Simulation summary

Formula  Symmetry  System  Theory  Remark  Result
baddeleyite-type HfO2  -  B on the Hf site (B_Hf), μ_tot(q = 0) = 1 μB, μ_tot(q = -1) = 0 μB  DFT-HSE06  it has rearranged away from the named sites; from an extrapolated curve; such barriers missed their lab check, and real ones can be far lower  Marcus capture barrier (electron capture at charge 0) 2.34 eV
quartz (O2Si)  P3221  Au on the Si site (Au_Si), μ_tot(q = +1) = 2 μB, μ_tot(q = 0) = 1 μB  HISS  such barriers missed their lab check, and real ones can be far lower  Marcus capture barrier (hole capture at charge 0) 0.00 eV